According to PBE+D3(BJ), a sheet of TiSnS2Se2 (space group Cm) (3 layers) has a cleaving energy of 0.38 J/m². According to PBE+D3(BJ), a nanosheet of alpha-Cl₂Mg (space group R3̄m) (3-layer) has a cleaving energy of 0.20 J/m². At the LDA level, a nanosheet of GeSb₂Te₄ (space group R3m) (2-layer) shows a cleaving energy of 0.46 J/m². According to SevenNet-0+D3(BJ) (machine-learned potential), a sheet of Janus SnSSe (space group P3m1) (2 layers) has a cleaving energy of 0.33 J/m². According to PBE+D3(BJ), a sheet of CaNiPI (space group R3m) (1 layer) has a cleaving energy of 0.39 J/m². According to PBE+D3(BJ), a nanosheet of rhombohedral MoS₂ (3-layer) has a cleaving energy of 0.55 J/m². According to LDA, a sheet of GeBi2Se2Te2 (space group R3m) (2 layers) has a cleaving energy of 0.31 J/m². At the PET-OMAD-S+D3(BJ) (machine-learned potential) level, a nanosheet of SSeZr (space group P3m1) (1-layer) shows a cleaving energy of 0.71 J/m². At the PBE+D3(BJ) level, a nanosheet of ordered Hf₀.₅Zr₀.₅S₁.₅Te₀.₅ (space group Cm) (1-layer) shows a cleaving energy of 0.39 J/m². At the PET-OMAD-S+D3(BJ) (machine-learned potential) level, a nanosheet of HfS₃ (space group P2₁/m) (3-layer) shows a cleaving energy of 0.62 J/m². At the optB88-vdW level, a sheet of W2SeTe3 (space group Pm) (2 layers) shows a cleaving energy of 0.35 J/m². At the SevenNet-0+D3(BJ) (machine-learned potential) level, a sheet of PbZrBr6 (space group P312) (1 layer) shows a cleaving energy of 0.17 J/m².